DFT results

When the product complex of the vapor-phase ligand redistribution Nb(CH3)3F2 + Al(CH3)3 → Nb(CH3)4F + Al(CH3)2F (singlet) is calculated with ωB97X-D3(BJ), the Nb–F separation for the bond that undergoes scission in the reaction is 2.14 Å, the Mayer bond order (MBO) of the Nb–F bond cleaved during the reaction is 0.32, the Al–C separation for the bond that undergoes scission in the reaction is 4.48 Å, the Mayer bond order (MBO) of the Al–C bond cleaved during the reaction is 0.00, the r(Nb–C) for the bond made in the reaction is 2.16 Å and the Mayer bond order of the Nb–C bond formed in the reaction is 1.14. We ran HISS on Ga_i–P_N in GaN (net spin 0 μB at charge +3 and 1 μB at charge +2, in a metastable form at charge +2) (remark: one charge is never the lowest (negative U)) and found that its ΔQ (+3/+2) is 2.11 amu^½ Å and its largest atom displacement on changing charge state, +3/+2 is 0.20 Å.